{"formula": "CrSbS4", "case": "sheet", "xc": "GGA-PBEsol", "remark": "not the ground state", "net magnetization [μB per atom]": 0.4}
{"formula": "CrMnF6", "sg": "#148", "case": "at the lattice parameters of CrNiF6", "xc": "r²SCAN", "net magnetization [μB per atom]": 0.1}